{"formula": "polar o-ZrO2 with 6.25% of the cations replaced by Si", "case": "Zr30Si2O64 SQS supercell, one configuration, matched to the polar phase's (001) plane at +2% biaxial strain, own lowest-energy orientation", "xc": "r2SCAN", "remark": "not checked against measurements; the best-oriented polar phase is strongly distorted", "energy relative to the monoclinic film [meV per formula unit]": 56.1}
{"formula": "polar o-Hf0.5Zr0.5O2 with 6.25% of the cations replaced by Si", "case": "Hf15Zr15Si2O64 SQS supercell, one configuration, matched to the polar phase's (001) plane at 0% biaxial strain, own lowest-energy orientation", "xc": "PBEsol", "remark": "not checked against measurements; the monoclinic phase is strongly distorted", "energy relative to the monoclinic film [meV per formula unit]": 33.8}